Formula & Space group & Case & Functional & Remark & ΔEf [eV] \\
\hline
MoSn5 & I4/mcm & neutral vacant Mo site (VMo), Mo-rich environment, 24 atoms per supercell & r2SCAN+D3(BJ) & doubtful & 1.48 \\
alpha-NaAlH4 & - & neutral vacant H site (VH), 60-atom simulation cell, with respect to the elemental phases & r2SCAN & - & 1.42 \\
Co2Al2Ge & P-3m1 & neutral Co self-interstitial (Co(i)), 30-atom simulation cell, with respect to the elemental phases & r2SCAN+rVV10 & - & -0.88 \\
Hf2Zr2NbS10 & P-3m1 & neutral antisite S on the Hf sublattice (SHf), 45-atom simulation cell, with respect to the elemental phases & optB88-vdW & doubtful: it includes the strain energy of another functional's geometry & 6.72 \\
Sn3GeS3Se5 & P3m1 & neutral antisite Sn on the S sublattice (SnS) (site 1 of 3), 48-atom simulation cell, with respect to the elemental phases & PET-OMat-S (machine-learned potential) & doubtful: it includes the strain energy of another functional's geometry & -0.36 \\
UPtAl & P-62m & neutral U-on-Pt antisite (next to 3 Al and 6 U), 27-atom cell, from the pure elements & PBEsol & - & 1.51 \\
Rb2MgCdF6 & P4/mmm & neutral vacant Cd site (VCd), 40-atom simulation cell, with respect to the elemental phases & r2SCAN+D3(BJ)-ATM & doubtful & 8.65 \\
Pt2CuGa & I4/mmm & neutral vacant Ga site (VGa), 32-atom simulation cell, with respect to the elemental phases & HSE06 & doubtful: it includes the strain energy of another functional's geometry & 3.07 \\
PtNi2Si3 & R3m & neutral vacant Si site (VSi) (site 1 of 3), 24-atom simulation cell, with respect to the elemental phases & PBEsol & - & 2.52 \\
YNiCu & Pmma & neutral antisite Y on the Cu sublattice (YCu), 24-atom simulation cell, with respect to the elemental phases & r2SCAN & - & 1.45 \\
Fe3CoPtNi3 & Fmmm & neutral vacant Pt site (VPt), 32-atom simulation cell, with respect to the elemental phases & r2SCAN & - & 2.49 \\
CrMoCN & P-3m1 & neutral Mo vacancy (next to 6 C), 32-atom cell, from the pure elements & PBEsol & - & 4.36 \\
In2Ga5As6Sb & Imm2 & neutral antisite Ga on the As sublattice (GaAs) (site 4 of 6), 28-atom simulation cell, with respect to the elemental phases & SevenNet-l3i5 (machine-learned potential) & - & 1.34 \\
Hf3PTe3 & P21/m & neutral vacant Hf site (VHf) (12-fold site), 28-atom simulation cell, with respect to the elemental phases & PBEsol & - & 2.86 \\
IrCoCu2Al6 & P3m1 & neutral Cu-on-Co antisite, 40-atom cell, from the pure elements & MACE-MPA-0 (machine-learned potential) & - & 0.84 \\
K8Na3Tl13 & R-3m & neutral K self-interstitial (K(i)), 24-atom simulation cell, with respect to the elemental phases & HSE06 & doubtful: it includes the strain energy of another functional's geometry & 1.03 \\